Computed values

HSE predicts that the neutral point defect V_Se (site 5 of 7) in Zn4Cd4Se7Te (space group Pm) (32-atom cell, from the pure elements) has a defect formation energy of 3.04 eV.
GGA-PBEsol gives the neutral point defect V_Pt (11-fold site) in Ga4Pt6La (space group P-6m2) (33-atom cell, from the pure elements) a defect formation energy of 1.43 eV.
GGA-PBEsol gives a neutral Cu vacancy (site 1 of 3) in NiCu3 (space group C2/m) (32-atom cell, Ni-rich) a defect formation energy of 1.57 eV.
optPBE-vdW predicts that a neutral Co vacancy in Ta2CoAl3 (space group P63/mmc) (36-atom cell, from the pure elements) (remark: doubtful: it includes the strain energy of another functional's geometry) has a defect formation energy of 2.09 eV.
HSE predicts that a neutral Br vacancy (site 1 of 2) in Cs2NbSBr5 (space group I4mm) (36-atom cell, from the pure elements) (remark: doubtful: it includes the strain energy of another functional's geometry) has a defect formation energy of 1.24 eV.
HSE gives a neutral Sn vacancy (next to 8 In and 4 Sn) in In4Sn5 (space group I4/mmm) (27-atom cell, In-rich) (remark: doubtful: it includes the strain energy of another functional's geometry) a defect formation energy of 0.37 eV.
PET-OMat-S (machine-learned potential) predicts that a neutral Pb vacancy (site 2 of 3) in Pb5SnSe6 (space group P-3m1) (36-atom cell, from the pure elements) has a defect formation energy of 1.38 eV.
HSE predicts that the neutral point defect Ga_Al in ordered Ga0.2Al0.8Sb (space group I-4) (30-atom cell, from the pure elements) (remark: doubtful: it includes the strain energy of another functional's geometry) has a defect formation energy of 0.08 eV.
optPBE-vdW gives a neutral C vacancy in SnSi6C (space group P1) (32-atom cell, from the pure elements) a defect formation energy of -0.70 eV.
HSE gives a neutral Cu vacancy in PdCu2 (space group I4/mmm) (27-atom cell, Pd-rich) (remark: doubtful: it includes the strain energy of another functional's geometry) a defect formation energy of 0.78 eV.
GGA-PBEsol predicts that the neutral point defect V_Bi in BiLaO3 (space group P21/c) (40-atom cell, from the pure elements) has a defect formation energy of 3.02 eV.
GGA-PBEsol gives the neutral point defect V_Ba (site 1 of 2) in Ta2Ba3NaO9 (space group P-3m1) (30-atom cell, from the pure elements) (remark: doubtful: a reported test of magnetic order or of stability may not show what is said of it) a defect formation energy of 8.30 eV.
SevenNet-0 (machine-learned potential) gives the neutral point defect V_Cd in HgCd2S2Te (space group Imm2) (30-atom cell, from the pure elements) a defect formation energy of 2.12 eV.
PET-OMAD-S (machine-learned potential) gives the neutral point defect V_Pt in PtZr2Ge2 (space group P4/mbm) (30-atom cell, from the pure elements) a defect formation energy of 2.25 eV.
GGA-PBEsol gives a neutral Se vacancy (site 1 of 3) in ZnGa2SSe3 (space group P1) (35-atom cell, from the pure elements) a defect formation energy of 2.45 eV.
r²SCAN+SOC gives a neutral Si vacancy (site 2 of 3) in Ge3Si (space group P3) (72-atom cell, Ge-rich) (remark: doubtful: it includes the strain energy of another functional's geometry) a defect formation energy of 2.67 eV.
HSE predicts that a neutral Ti vacancy in HfWTi2O8 (space group C222) (36-atom cell, from the pure elements) (remark: doubtful: it includes the strain energy of another functional's geometry) has a defect formation energy of 2.91 eV.
r²SCAN+rVV10 gives the neutral point defect V_O (site 5 of 5) in Lu2Si2O7 (space group P21/m) (44-atom cell, from the pure elements) a defect formation energy of 6.33 eV.
vdW-DF-C09 predicts that the neutral point defect V_Au in AuCa2Sr2 (space group C2/m) (30-atom cell, from the pure elements) (remark: doubtful: it includes the strain energy of another functional's geometry) has a defect formation energy of 2.06 eV.
r²SCAN predicts that a neutral Sc vacancy (next to 4 S and 2 Se) in Sc4SeS3 (space group Pm-3m) (32-atom cell, from the pure elements) (remark: doubtful) has a defect formation energy of 0.49 eV.
GGA-PBEsol predicts that the neutral point defect Ge_i in ordered Sn0.5Ge0.1Si0.4 (space group Cm) (30-atom cell, from the pure elements) has a defect formation energy of 2.50 eV.
HSE predicts that the neutral point defect V_Cu (next to 3 Ca and 6 In) in InCuCa (space group P31m) (27-atom cell, from the pure elements) (remark: doubtful: it includes the strain energy of another functional's geometry) has a defect formation energy of 0.40 eV.
GGA-PBEsol gives the neutral point defect V_Li (site 1 of 2) in GaLi3Cs2O4 (space group Ibam) (40-atom cell, from the pure elements) a defect formation energy of 3.99 eV.
DFT-LDA gives the neutral point defect V_Mg (site 2 of 3) in ordered Mg0.375Cd0.625Te (space group Pm) (32-atom cell, from the pure elements) (remark: doubtful: it includes the strain energy of another functional's geometry) a defect formation energy of 3.85 eV.